Simulation summary

compound & symmetry & system & functional & remark & result \\
\hline
Ta2W3CN4 & P-6m2 & - & rSCAN & - & DOS near E_F (about ±0.4 eV) 0.365 states/eV per atom \\
IrCo₂ & P-3m1, No. 164 & (11-20) facet, 6.6 Å thick film & r²SCAN & - & magnetization M 1.5 Bohr magnetons per atom \\
PtPdSi & I-4m2, No. 119 & (100) facet, 12.1 Å thick film & GGA-PBEsol & - & DOS near E_F (about ±0.2 eV) 0.314 states/eV per atom \\
In₄AlP₂As₃ & C2, No. 5 & - & GGA-PBEsol & - & frequency of the lowest Γ-point optical mode (negative values denote imaginary frequencies) 63.12 cm^-1 \\
AgTlSe & Pnma & (010) surface, 6.9 Å film & r²SCAN & - & specific surface energy 0.3 J/m² \\
WPI & P6₃mc, No. 186 & - & r2SCAN+rVV10 & - & DOS near E_F (about ±0.2 eV) 0.244 states/eV per atom \\
TlGaSSe & P3m1, No. 156 & - & HSE03 & doubtful: the step to a band edge, which was taken from another method's bands, may not hold here & computed largest gap near E_F 0.252 eV; computed HOMO-LUMO gap 0.252 eV \\
ordered Sc₀.₂₅In₀.₇₅N & Pm, No. 6 & - & HSE & - & computed largest gap near E_F 1.688 eV; computed HOMO-LUMO gap 1.688 eV \\